Ru(0001) (clean surface), reaction Hf(NMe2)4 → Hf(NMe2)3* + NMe2* (Hf(NMe2)4 = tetrakis(dimethylamido)hafnium) at a full inhibitor layer of methanesulfonic acid (bound by MeSO3H → CH3SO3* + ½ H2; 5.7 per nm²), less one molecule per cell,, 1.57 nm² supercell / optB88-vdW//r2SCAN+rVV10 (remark: not checked against measurements; from a constrained structure, not a true saddle) / transition-state energy referenced to the reactants at infinite separation 3.13 eV / activation barrier from the adsorbed state 4.69 eV / transition-state destabilization by the inhibitor (positive if raised), inhibited minus uninhibited surface at their respective best sites 5.69 eV
amorphous Al2O3 with 7.2 OH/nm², reaction [C4H12NSi]* + Ru(tmm)(CO)3 → [C4H12NSi]Ru(tmm)(CO)2* + CO (Ru(tmm)(CO)3 = tricarbonyl(trimethylenemethane)ruthenium) at a full inhibitor layer of bis(dimethylamino)dimethylsilane (bound by SiMe2(NMe2)2 + H* → SiC4H12N* + C2H7N; 1.8 per nm²), 1.11 nm² supercell / ωB97M-V//r2SCAN+rVV10 (remark: not checked against measurements; an unconfirmed saddle; one patch of a glass that a learned potential made; the slab has a lower form) / transition-state energy referenced to the reactants at infinite separation 1.38 eV / activation barrier from the adsorbed state 1.98 eV
amorphous SiO2 with 4.1 OH per nm², reaction O-H* + Ru(EtCp)2 → O-Ru(EtCp)* + EtCpH (Ru(EtCp)2 = bis(ethylcyclopentadienyl)ruthenium) at a full inhibitor layer of acetic acid (bound by AcOH + OH* → C2H3O2* + H2O; 3.4 per nm²), 1.45 nm² cell / optB88-vdW//r2SCAN+rVV10 (remark: not checked against measurements; one patch of a glass that a learned potential made; the slab has a lower form) / transition-state energy referenced to the reactants at infinite separation 1.68 eV / activation barrier from the adsorbed state 2.82 eV / reaction energy with the products still adsorbed, referenced to the separated reactants 1.05 eV / E(separated products) − E(separated reactants) 1.66 eV
amorphous HfO2 with 6.7 OH/nm², reaction O-H* + Ta(NMe2)5 → O-Ta(NMe2)4* + HNMe2 (first ligand exchange), 1.19 nm² surface cell / rev-vdW-DF2//r2SCAN+rVV10 (remark: r2SCAN+rVV10 missed its lab check on barriers; a barrierless path may exist; one patch of a glass that a learned potential made) / apparent barrier referenced to separated reactants -0.81 eV / reverse reaction barrier relative to the adsorbed product state 0.54 eV / overall activation energy, largest rise from any state to a later one, with desorption included 0.27 eV
W(110) (clean surface), reaction Hf(NMe2)4 → Hf(NMe2)3* + NMe2* (Hf(NMe2)4 = tetrakis(dimethylamido)hafnium) at a full inhibitor layer of benzotriazole (bound by benzotriazole → C6H5N3*; 2.0 per nm²), 1.48 nm² supercell / optB88-vdW//r2SCAN+rVV10 (remark: not checked against measurements) / transition-state energy referenced to the reactants at infinite separation 0.76 eV / activation barrier from the adsorbed state 2.02 eV / transition-state destabilization by the inhibitor (positive if raised), inhibited minus uninhibited surface at their respective best sites 3.73 eV / reaction energy with the products still adsorbed, referenced to the separated reactants -1.34 eV
bare Mo(110), reaction Mo(NMe2)4 → C8H23MoN4* + H* (by C-H scission; Mo(NMe2)4 = tetrakis(dimethylamido)molybdenum) at a full inhibitor layer of butanethiol (bound by BuSH → C4H9S* + ½ H2; 5.9 per nm²), less one molecule per cell,, 1.54 nm² cell / optB88-vdW//r2SCAN+rVV10 (remark: not checked against measurements; a higher saddle may lie on the way; an unconfirmed saddle) / transition-state energy referenced to the reactants at infinite separation 2.81 eV / transition-state destabilization by the inhibitor (positive if raised), inhibited minus uninhibited surface at their respective best sites 6.22 eV
Cu(111) (clean surface), reaction RuO4 → RuO3* + O* at a full inhibitor layer of butanoic acid (bound by nPrCOOH → C4H7O2* + ½ H2; 6.1 per nm²), less one molecule per cell,, 1.48 nm² supercell / optB88-vdW//r2SCAN+rVV10 (remark: not checked against measurements; the inhibitors move aside, over an unknown barrier; the top may be a constrained point on the way into the layer) / transition-state energy referenced to the reactants at infinite separation -0.60 eV / transition-state destabilization by the inhibitor (positive if raised), inhibited minus uninhibited surface at their respective best sites 1.29 eV
amorphous Si3N4 surface with 4.3 NH2 nm⁻² and 4.3 NH nm⁻², reaction [C4H11O3Si]* + Mo(CO)6 → [C4H11O3Si]Mo(CO)5* + CO at a full inhibitor layer of butyltrihydroxysilane (bound by Si(nBu)(OH)3 + NH2* → SiC4H11O3* + NH3; 3.4 per nm²), 1.16 nm² supercell / optB88-vdW//r2SCAN+rVV10 (remark: not checked against measurements; from a constrained structure, not a true saddle; its edge-sharing tetrahedra may be unusually reactive; one patch of a glass that a learned potential made; the slab has a lower form) / transition-state energy referenced to the reactants at infinite separation 1.04 eV / activation barrier from the adsorbed state 1.73 eV
bare TiN(100), reaction MoCl5 → MoCl4* + Cl* at a full inhibitor layer of pyridine (bound by pyridine → C5H4N* + ½ H2; 4.5 per nm²), 1.78 nm² cell / optB88-vdW//r2SCAN+rVV10 (remark: not checked against measurements; from a constrained structure, not a true saddle; the top may be a constrained point on the way into the layer) / transition-state energy referenced to the reactants at infinite separation -1.65 eV / transition-state destabilization by the inhibitor (positive if raised), inhibited minus uninhibited surface at their respective best sites 3.41 eV
Co(0001) (clean surface), reaction [C4H9S]* + MoO2Cl2 → Cl* + [C4H9S]MoO2Cl at a full inhibitor layer of butanethiol (bound by BuSH → C4H9S* + ½ H2; 6.1 per nm²), 1.47 nm² supercell / rev-vdW-DF2//r2SCAN+rVV10 (remark: not checked against measurements; from a constrained structure, not a true saddle; the top may be a constrained point on the way into the layer) / transition-state energy referenced to the reactants at infinite separation 2.36 eV